Calculated properties

According to r2SCAN meta-GGA, PdPtCu in R3m has a net moment of 0.00 μB per atom.
At the r2SCAN meta-GGA level, Cu₂Cr₄TeSe₅Cl₂ in P2₁ shows a net moment of 0.86 μB per atom.
According to r2SCAN+U, Au2AlCrO4 in R-3m has a net moment of 0.00 μB per atom.
According to DFT (PBE), Ce2Si3B in P6/mmm has a net moment of 0.00 μB per atom.
According to DFT (PBE), GdNiSi₃ in Cmmm has a net moment of 0.00 μB per atom.
At the LAK level, Sr₃Ca₃P₄ in R32 shows a net moment of 0.00 μB per atom.
At the r2SCAN+rVV10 level, Be(NH2)Br in P2221 shows a net moment of 0.00 μB per atom.
At the r2SCAN meta-GGA level, ZrCu4P3 in R-3m shows a net moment of 0.00 μB per atom.